First-principles data

HSE06 gives triclinic MgGa2Te3Se [P1] an electronic permittivity of 7.05, a refractive index of 2.66, a birefringence of 0.094, a reflectance below the gap of 0.205 and an electronic polarisability of 33.7 Å³ per formula unit. r2SCAN and r2SCAN+rVV10 predicts that orthorhombic BaLaAuTeSe2 [Cmcm] has an electronic permittivity of 7.22, an ionic permittivity of 8.73, a refractive index of 2.69, a birefringence of 0.255, a reflectance below the gap of 0.209 and an electronic polarisability of 29.8 Å³ per formula unit.